Compound, Symmetry, Method, Total magnetic moment per atom [μB per atom]
RbLiPuCl6, P-31c, r²SCAN+U, 0.44
Cs2Cu3SnF12, P21/c, r²SCAN+U, 0.00